DFT results

## Pb2ZrTiO6 (Pmm2)
SevenNet-0+D3(BJ) (machine-learned potential) results
ΔE_f: -2.45 eV atom⁻¹

## mitrofanovite Pt3Te4 (No. 166)
DFT (PBE) results
unit cell dimension a: 4.045 angstrom
cell parameter along the c axis: 36.62 angstrom
mass density: 10.52 g cm⁻³
mean nearest-neighbour distance: 2.668 angstrom
minimum interatomic distance: 2.635 angstrom
experiment: a = 3.988, c = 35.39 Å (rhombohedral, hexagonal axes)

## ThOs2Si2 (No. 139), Co-on-Os substitution, 1 of 10 replaced
r2SCAN meta-GGA results
substitution energy: 0.25 eV

## In3Ga3S2Se4, 2D form
DFT (PBEsol) results
unit cell dimension a: 3.804 angstrom
b-axis length: 19.81 angstrom
thickness between the outermost atoms: 5.138 angstrom

## Ge3Si(11-20) surface (No. 156), hydrogen-terminated film, 9.9 Å thick
DFT (PBEsol) results
EA: 3.43 eV

## hexagonal close-packed Zr(11-20) surface, t_film = 9.6 Å
BLYP results
work function Φ: 2.80 eV
experiment: Zr (P63/mmc): work function = 4 eV (approximate mid-value of reported values)

## MgSn2Br6 (No. 162)
DFT-LDA results
C13: 33.25 GPa
C33: 50.18 GPa
C44: 20.87 GPa
ν_H: 0.362
v_L (polycrystal): 3.365 km/s
S-wave velocity of the polycrystalline material: 1.566 km/s

## TaWN2 (No. 25)
DFT (PBEsol) results
density of states within about 0.4 eV of the Fermi energy: 0.381 states/eV per atom

## Al2GeSiO7 (No. 8)
r2SCAN meta-GGA results
average volume per atom: 10.4 Å³ per atom

## rock-salt VC (No. 225), neutral interstitial N, 32-atom supercell
DFT (PBEsol) results
density of states within about 0.4 eV of the Fermi energy: 0.470 states/eV per atom

## Tl3Br2I (No. 187)
DFT (PBEsol) results
m_e*: 0.22 m_0

## Ga2InP3 (No. 156), Ti-on-Ga substitution (site 1 of 2), 1 of 8 replaced
r2SCAN meta-GGA results
unit cell dimension a: 3.978 angstrom
cell parameter along the c axis: 9.741 angstrom
⟨d⟩ from the doped site to its 4 NNs: 2.438 angstrom
relative change in volume per atom: 1.226 %

## Cu3VSe3S (No. 160)
DFT (PBE) results
average volume per atom: 21.9 Å³ per atom

## In2SeS (No. 186), 2D form, number of layers: 3
PBE+D3(BJ) results
remark: doubtful
ionisation energy: 5.99 eV

## hcp Sc (P63/mmc)
DFT (PBEsol) results
unit cell dimension a: 3.277 angstrom
cell parameter along the c axis: 5.082 angstrom
mass density: 3.158 g cm⁻³
mean nearest-neighbour distance: 3.168 angstrom
minimum interatomic distance: 3.168 angstrom
experiment: a = 3.309, c = 5.268 Å (hcp), density = 2.99 g/cm³ (α, 293 K)

## CaMg2 (P63/mmc), (10-10) surface, 5.4 Å film
DFT (PBEsol) results
specific surface energy: 0.70 J m⁻²